Formula  Case  Method  Remark  BE(Zn 2p3/2) relative to E_vac of the surface prior to adsorption (single-line experimental calibration) [eV]
fluorinated wurtzite ZnO(10-10), with 11.9 F per nm²  surface Zn atom (bonded to 3 F and O, and to O of the adsorbate; 1.3 Å below the adsorbate-free surface's top heavy atom) beside reacted hexafluoroacetylacetone (enol) (split into C5HF6O2 (on Zn) and H (on O)), coverage 0.75 per nm²  PBEsol ΔSCF on r2SCAN+rVV10 geometries  its lab check passed, but had no case like this; the surface is metastable, as it has a lower form; its calibration, in a metal, may not carry over; other products may be lower  1028.03